DFT-r2SCAN gives the P-doped a-Ti₀.₃₃(Si,Ge)0.67/Si₀.₅Ge₀.₅ contact (sample 3, dopant on Ge site 3 in plane 2, with 1 Ge and 3 Si neighbors) a ΔV on dopant incorporation of -4.93 Å^3, an energy retained once the dopant has been removed of 0.00066 eV and a magnitude of the residual volume change after removing the dopant of 0.29 Å^3.
DFT-r2SCAN predicts that the Si/amorphous Ti₀.₅₀Si₀.₅₀ interface (sample 7) with B in place of Si at site 4 of layer 2 (neighboring atoms: 1 Ti and 4 Si) has a ΔV on dopant incorporation of -11.3 Å^3, an energy retained once the dopant has been removed of 0.0022 eV and a magnitude of the residual volume change after removing the dopant of 0.14 Å^3.